r2SCAN+rVV10 gives Pt(MeCp)Me3 adsorbed on bare RuAl(110) (coverage 1.00 × 10¹⁴ cm⁻², molecular state) (remark: partly dissociated, with a bond stretched by over 18%; at best metastable, as a reacted form is lower in r2SCAN+rVV10) a largest C-C bond length change upon adsorption of -0.066 Å.
r2SCAN+rVV10 predicts that RuCpEt(CO)2 adsorbed on bare β-Mo2N(001) (coverage 0.69 × 10¹⁴ cm⁻², molecular state) (remark: partly dissociated, with a bond stretched by over 18%; the surface is metastable, as it has a lower form) has a largest C-C bond length change upon adsorption of 0.065 Å.
r2SCAN+rVV10 predicts that tricarbonyl(1,3-cyclohexadiene)ruthenium adsorbed on bare Cu2O(111) (coverage 0.81 × 10¹⁴ cm⁻², molecular state) (remark: a bond of the surface opens) has a largest C-C bond length change upon adsorption of -0.030 Å.